First-principles data

With r2SCAN+rVV10, we obtain for Rb4PaNp3S8 (rubidium protactinium neptunium sulfide) (R-3m) a volume of 28.1 Å³/atom.
With r2SCAN+rVV10, we obtain for K4AgU3S8 (R-3m) a spin polarisation of current of 100 %.